## amorphous InGaZnO4, In atom (with a share of the trapped electrons; neighbours O at 2.18, 2.22, 2.25, 2.25 and 2.34 Å; nearest metal In at 3.04 Å; 5.46 Å from the defect) at interstitial H (charge -1; as a hydroxyl; nearest metals Zn at 2.6 Å, Zn at 2.7 Å, In at 2.7 Å, In at 2.9 Å and Zn at 3.4 Å)
r2SCAN ΔSCF results
remark: not checked against measurements; a learned potential made the glass; it may ionize in a larger cell; metals trap two of the electrons, and in HSE06 such forms are almost never as stable as charge +1; without the cell's charged background, about 0.2 eV higher per unit of positive charge
In 3d XPS binding energy shift vs. the mean over In atoms in the defect-free film: -0.43 eV